First-principles data

## ReTa₂Tc (Fm-3m)
r²SCAN results
net spin moment: 0.00 Bohr magnetons per atom

## Ag₂GaInSe₂Te₂ (C2)
DD-RSH-CAM with spin-orbit coupling results
calculated lowest direct band-to-band transition energy minus band gap in DD-RSH-CAM: 0.00 eV